BN (F4̄3m), Hᵢ–C_N, charge 0 / DFT-r2SCAN / Bader charge of B (mean over 2 atoms 1.5 Å from the defect's centre): 2.12 e / Bader charge of B (one atom 1.9 Å from the defect's centre): 2.12 e / Bader charge of B (one atom 2.0 Å from the defect's centre): 2.13 e / Bader charge of N (mean over 2 atoms 2.2 Å from the defect's centre): -2.18 e / Bader charge of N (mean over 2 atoms 2.3 Å from the defect's centre): -2.19 e / Bader charge of B (one atom 2.5 Å from the defect's centre): 2.19 e
SiC (P6₃mc), boron occupying the silicon site at a triple Shockley fault with (5,3) stacking on the (0001) plane, 4H polytype, Zhdanov numbers counted towards the Si face, charge -1 / r²SCAN (VASP) / Bader charge of B (on the site nearest the fault plane): 1.8 e / shortest B-C distance (on the site nearest the fault plane): 1.765 Å / displacement of B off its site (on the site nearest the fault plane): 0.00 Å / Bader charge of B (far from the fault): 1.8 e / shortest B-C distance (far from the fault): 1.766 Å / displacement of B off its site (far from the fault): 0.00 Å
TiAl3 (I4/mmm), B migration by the interstitial mechanism, at the highest saddle for diffusion in three dimensions, B next to 5 Al and 1 Ti, host Al displaced off the lattice sites / DFT-r2SCAN / Bader charge of B: -2.42 e / Bader volume of B: 18.5 Å³
clean (110) surface of NiAl, B atom (in B2H5; bonded to 3 H and B, and to 2 Ni and Al of the surface) of reacted B2H6 (split into B2H5 (on Al and Ni) and H (on Ni)), coverage 1.08 per nm² / r²SCAN on r²SCAN+rVV10 geometries (remark: other products may be lower) / Bader charge of B (ground state): 0.99 e / Bader charge of B (with the core hole, counting its charge): -0.73 e / adsorbate's gain of Bader electrons with the core hole (which overstates the charge transfer): 0.90
B on Ti's site in amorphous Ti42C17N41, mean over sites / DFT-r2SCAN (remark: a learned potential made the glass) / Bader charge of B: 2.21 e / Bader volume of B: 2.0 Å³ / magnetic moment of B: 0.0 μB / distance from B to its nearest atom: 1.44 Å
amorphous SiO₂ with 4.1 F atoms/nm², B atom (in BCl2; bonded to 2 Cl, and to O of the surface) of reacted BCl3 (split into BCl2 (on O) and Cl (on Si)), coverage 0.69 per nm² / r²SCAN on r²SCAN+rVV10 geometries (remark: one small patch, and a learned potential made the glass; the surface is metastable, as it has a lower form; other products may be lower) / Bader charge of B (ground state): 2.18 e / Bader charge of B (with the core hole, counting its charge): 1.20 e / adsorbate's gain of Bader electrons with the core hole (which overstates the charge transfer): 0.45
B on Ru's site in amorphous Ru50Ta50, mean over sites / DFT-r2SCAN (remark: a learned potential made the glass) / Bader charge of B: -0.67 e / Bader volume of B: 10.4 Å³ / magnetic moment of B: 0.0 μB / distance from B to its nearest atom: 2.23 Å
pristine (0001) facet of β-phase Si₃N₄, B atom (bonded to 3 Cl, and to N of the surface) of intact adsorbed BCl3, coverage 0.67 per nm² / r²SCAN on r²SCAN+rVV10 geometries (remark: the surface is metastable, as it has a lower form; at best metastable, as a reacted form is lower; less sure, as electrons probably drifted into a level that the hole pulls down) / Bader charge of B (with the core hole, counting its charge): 0.71 e / adsorbate's gain of Bader electrons with the core hole (which overstates the charge transfer): 0.77